When W₄Ir₄MnCo₇ (#6) (middle pair) is calculated with HSE06, the density of states within about 0.4 eV of the Fermi level is 0.361 states/eV per atom, the spin polarisation near the Fermi level is 27.22 %, the net spin moment of the cell is 24.9 μB and the largest spin moment on one atom is 3.672 μB. When the Mg₄GaSn (101) surface (#123) (11.4 Å film) is calculated with HISS (remark: doubtful), the density of states within about 0.2 eV of the Fermi level is 0.417 states/eV per atom. When Mn₂Fe (#15) is calculated with LDA (remark: doubtful: it includes the strain energy of another functional's geometry), the energy of formation is -0.12 eV/atom. We ran MACE-MPA-0 (machine-learned potential) on Mn2Ru4SbAs (P4/mmm) and found that its energy of mixing from MnRu2Sb and MnRu2As in the Fm-3m structure is 4.249 meV/atom. We ran HSE06 on the point defect Ge_P (site 2 of 2) in Al₇P₄As₃ (#146) (1 in 12) and found that its calculated widest gap near the Fermi level is 1.780 eV and its calculated gap between filled and empty levels is 0.000 eV. When Ga substituting for Pt in FePtPdNi5 (Amm2) (1 in 4) is calculated with PBEsol, the lattice constant a is 3.572 Å, the lattice constant b is 7.178 Å, the lattice constant c is 7.275 Å, the mean distance from the doped site to its 12 nearest neighbours is 2.544 Å and the change in volume per atom is -0.793 %. When the (110) surface of pyrite-type MgTe2 (Pa-3) (5.0 Å film) is calculated with HSE06@PBE, the ionization energy is 5.46 eV. When TiRhPtPd (P-1) is calculated with SCAN+rVV10, the density of states within about 0.4 eV of the Fermi level is 0.590 states/eV per atom. When the Sr₂PdIn₂Sn₄ (101) surface (#139) (22.7 Å film) is calculated with vdW-DF-C09 (remark: doubtful: it includes the strain energy of another functional's geometry), the surface energy is 0.74 J/m2. When Pd₃CuGa₂ (#123) is calculated with r2SCAN, the density of states within about 0.4 eV of the Fermi level is 0.344 states/eV per atom. We ran HSEsol on the TiPt₂CuAl₂ (110) surface (#10) (11.3 Å film) and found that its work function is 4.50 eV. We ran vdW-DF-cx on TiZrTaSe₆ (#146) (remark: doubtful: it includes the strain energy of another functional's geometry) and found that its energy of formation is -1.13 eV/atom. We ran vdW-DF2 on the point defect Re_Ti in LN-type ZnTiO₃ (1 in 8) (remark: doubtful: it includes the strain energy of another functional's geometry) and found that its substitution energy is 5.95 eV. When Ca₂PtGe₃ (#191) is calculated with HSE06, the density of states within about 0.4 eV of the Fermi level is 0.201 states/eV per atom. When MgLa₃Al₂ (#123) is calculated with r2SCAN, the volume is 29.0 Å³/atom. When the (001) surface of VIr2Al8 (Immm) (5.5 Å film) is calculated with PBEsol+DMFT, the largest lasting moment of a d shell in the paramagnet is 0.637 μB, the largest instantaneous moment of a d shell is 1.997 μB and the mass enhancement of the quasiparticles is 1.200.